First-principles data

MnNiSe2 in P-4m2 | r2SCAN+rVV10 (remark: doubtful: it relaxed to a cell whose proportions differ from the given one's by over 8%) | density of electronic states g(E) within roughly 0.2 eV on either side of the Fermi level: 0.543 states/eV per atom | average Fermi velocity: 3.160 10⁵ m/s | spin polarisation of the electronic states near the Fermi level: 100 % | shear modulus (VRH average): 10.22 GPa | E_Hill: 26.95 GPa | C11: 38.14 GPa
inverse Heusler Fe2CoSi in F-43m, +0.75% isotropic strain within the (001) plane | SCAN | density of electronic states g(E) within roughly 0.2 eV on either side of the Fermi level: 0.333 states/eV per atom | average Fermi velocity: 4.699 10⁵ m/s | spin polarisation of the electronic states near the Fermi level: 66.20 % | largest single-site spin moment (m_max): 2.782 μ_B
Sc3Zn2Ga in P-3m1, +1.6% isotropic strain within the (0001) plane | DFT-PBEsol | density of electronic states g(E) within roughly 0.2 eV on either side of the Fermi level: 0.812 states/eV per atom | elastic strain energy: 5.881 meV atom⁻¹ | half-trace of the in-plane stress tensor (compression negative): 3.201 GPa
Y2PdGa in P4/mmm | HISS | density of electronic states g(E) within roughly 0.2 eV on either side of the Fermi level: 0.433 states/eV per atom | average Fermi velocity: 5.346 10⁵ m/s
Ta2TiMoSi4 in Pmm2 | optB86b-vdW | density of electronic states g(E) within roughly 0.2 eV on either side of the Fermi level: 0.457 states/eV per atom
Cr2CuRuNi2Ga2 in C222 | LDA+SOC (remark: not the ground state) | density of electronic states g(E) within roughly 0.2 eV on either side of the Fermi level: 0.897 states/eV per atom | largest single-site spin moment (m_max): 1.738 μ_B | highest atom-resolved orbital moment m_L in absolute value: 0.016 μ_B
HfMo2N in Cmmm, keeping the HfTi2N lattice | DFT (LDA) | density of electronic states g(E) within roughly 0.2 eV on either side of the Fermi level: 0.780 states/eV per atom | average Fermi velocity: 3.544 10⁵ m/s
Zr5TaIr2 in P-4m2 | DFT-PBEsol | density of electronic states g(E) within roughly 0.2 eV on either side of the Fermi level: 1.088 states/eV per atom